compound  space group  system  functional  remark  result  experiment
Ga$_{6}$In$_{2}$N$_{7}$Sb  Pm, No. 6  C-on-N substitution (site 5 of 7), 1 in 14  AM05  -  DOS within ~0.4 eV of E$_{F}$ 0.083 states/eV per atom  -
GeSiC2  Ama2  (100) surface, 10.6 Å film  GGA-PBEsol  doubtful: the cells may differ in a second way, such as a distortion that only some of them made, so their differences needn't come from the stated change  calculated band gap 0.00 eV  -
In$_{5}$Al$_{3}$Pd$_{2}$Ce  Cm, No. 8  -  r2SCAN meta-GGA  -  DOS within ~0.4 eV of E$_{F}$ 0.415 states/eV per atom; spin polarization around the Fermi energy 37.62 %; largest single-site spin moment (m$_{max}$) 1.053 μB  -
CuCo$_{3}$TaTi  R3m, No. 160  neutral Ti antisite on the Ta site, 24-atom cell  optB88-vdW  -  DOS within ~0.4 eV of E$_{F}$ 1.380 states/eV per atom  -
(110) InNb$_{8}$ surface  I4/mmm, No. 139  6.9 Å film  HSE06 hybrid DFT  -  E$_{vac}$ − E$_{F}$ 4.53 eV  -
Co$_{2}$CuGe$_{2}$  P2/c, No. 13  Si-on-Ge substitution (9-fold site), 1 in 12  GGA-PBEsol  doubtful: it relaxed to a cell whose proportions differ from the given one's by over 8%  DOS within ~0.4 eV of E$_{F}$ 0.599 states/eV per atom; spin polarization around the Fermi energy -4.14 %; net spin magnetization integrated over the cell 2.399 μB; largest single-site spin moment (m$_{max}$) 0.280 μB  -
Zn$_{2}$PbCs$_{2}$S$_{4}$  C2/m, No. 12  Cl-on-S substitution (3-fold site), 1 in 12  r2SCAN meta-GGA  -  energy of substitution 0.73 eV  -
MnZnTi2O6  R3  neutral Zn-on-Ti antisite (site 2 of 2), 40-atom cell  GGA-PBEsol  -  net spin magnetization integrated over the cell 18 μB; largest single-site spin moment (m$_{max}$) 3.982 μB  -
In$_{4}$AuBa$_{2}$Ge$_{3}$  C222, No. 21  Sb-on-Ge substitution (4-fold site), 1 in 9  GGA-PBEsol  -  energy of substitution -0.04 eV  -
PbFrF$_{3}$  R3c, No. 161  Bi-on-Pb substitution, 1 in 6  r2SCAN+rVV10  -  net spin magnetization integrated over the cell 1 μB; largest single-site spin moment (m$_{max}$) 0.494 μB  -
Nb2Ru  P-3m1  (11-20) surface, 9.0 Å film  vdW-DF2  -  DOS within ~0.2 eV of E$_{F}$ 0.944 states/eV per atom  -
(100) Ga$_{2}$Co$_{3}$Ge$_{2}$ surface  Immm, No. 71  7.8 Å film  HSE06 hybrid DFT  -  E$_{vac}$ − E$_{F}$ 4.68 eV  -
ScAgGa  P31m  -  GGA-PBEsol  -  DOS within ~0.4 eV of E$_{F}$ 0.494 states/eV per atom  -
(010) CdMg$_{2}$O$_{3}$ surface  Cc, No. 9  5.0 Å film  HSE06 hybrid DFT  -  valence band maximum below the vacuum level 6.18 eV  -
Ga$_{3}$Pt$_{3}$Sc  R$\bar{3}$, No. 148  neutral interstitial Pt, 28-atom cell  r2SCAN meta-GGA  -  DOS within ~0.4 eV of E$_{F}$ 0.333 states/eV per atom  -
(100) NbCa$_{2}$N$_{3}$ surface  C2/c, No. 15  9.2 Å film  vdW-DF3-opt2  -  conduction band minimum below the vacuum level 3.23 eV  -
Cd4SnSe5  I4/mmm  (100) surface, 8.1 Å film  HISS  doubtful: this k-mesh is coarse for a metal  conduction band minimum below the vacuum level 3.91 eV  -
In3GaPAs3  P3m1  Si substituting for As (next to 3 Ga and 1 In), 1 in 12  r2SCAN meta-GGA  -  calculated largest spacing between adjacent energy levels near the Fermi level 0.371 eV; calculated energy gap between occupied and unoccupied states 0.000 eV  -
Ba2Sr6Ca  C2/m  -  GGA-PBEsol  -  min. optical phonon freq. at Γ (imag. as negative) 36.61 1/cm  -
TiScSi  P4/nmm, No. 129  -  WC  -  DOS within ~0.2 eV of E$_{F}$ 0.885 states/eV per atom  -
V$_{2}$MgP$_{2}$O$_{10}$  C2/m, No. 12  neutral interstitial P, 30-atom cell, from the pure elements  GGA-PBEsol  -  defect formation enthalpy ΔH$_{f}$ 1.85 eV  -
(010) MnBiSe$_{3}$ surface  P2$_{1}$/m, No. 11  7.3 Å film  GGA-PBEsol  -  magnetization M 0.58 μB per atom  -
Cr5Pt3  Cmmm  Al substituting for Pt (next to 8 Cr and 4 Pt), 1 in 12  GGA-PBEsol  doubtful  largest single-site spin moment (m$_{max}$) 2.267 μB  -
SnInMg$_{2}$Sr  I4mm, No. 107  Na-on-Sr substitution, 1 in 9  AM05  -  DOS within ~0.4 eV of E$_{F}$ 0.278 states/eV per atom  -
(010) PdMgF$_{4}$ surface  Cmmm, No. 65  10.0 Å film  HISS  doubtful: it includes the strain energy of another functional's geometry  surface energy per unit area 0.55 J/m2  -
ordered Mg$_{0.5}$Zn$_{1.5}$SnO$_{4}$  Imm2, No. 44  Cu-on-Zn substitution (6-fold site), 1 in 6  HSE06 hybrid DFT  -  calculated largest spacing between adjacent energy levels near the Fermi level 2.886 eV; calculated energy gap between occupied and unoccupied states 2.886 eV; net spin magnetization integrated over the cell 1 μB; largest single-site spin moment (m$_{max}$) 0.767 μB  -
(001) RhLaSi surface  P2$_{1}$3, No. 198  9.5 Å film  HSE06 hybrid DFT  -  DOS within ~0.2 eV of E$_{F}$ 0.558 states/eV per atom  -
Ni$_{3}$CoFe$_{6}$  P4mm, No. 99  Ag-on-Fe substitution (site 1 of 6), 16.7% Ag  GGA-PBEsol  doubtful: it relaxed to a cell whose proportions differ from the given one's by over 8%  DOS within ~0.4 eV of E$_{F}$ 1.000 states/eV per atom; spin polarization around the Fermi energy -35.17 %; net spin magnetization integrated over the cell 16.23 μB; largest single-site spin moment (m$_{max}$) 2.689 μB  -
ordered Cd$_{0.25}$Zn$_{0.75}$Te  P$\bar{4}$m2, No. 115  neutral Cd monovacancy, 32-atom cell  r2SCAN meta-GGA  -  calculated largest spacing between adjacent energy levels near the Fermi level 1.596 eV; calculated energy gap between occupied and unoccupied states 0.000 eV  -
HFeO$_{2}$  P1, No. 1  neutral O monovacancy (site 3 of 4), 32-atom cell  optB88-vdW  -  net spin magnetization integrated over the cell 0.000 μB; largest single-site spin moment (m$_{max}$) 3.645 μB  -
cristobalite-type GeO$_{2}$  P4$_{1}$2$_{1}$2, No. 92  -  revPBE0  -  calculated largest spacing between adjacent energy levels near the Fermi level 6.372 eV; calculated energy gap between occupied and unoccupied states 6.372 eV  GeO2 (rutile, P42/mnm): band gap = 4.68 eV
AlGa$_{5}$N$_{3}$P$_{3}$  Cm, No. 8  neutral H interstitial defect, 36-atom cell, from the pure elements  r2SCAN+rVV10  -  defect formation enthalpy ΔH$_{f}$ 1.82 eV  -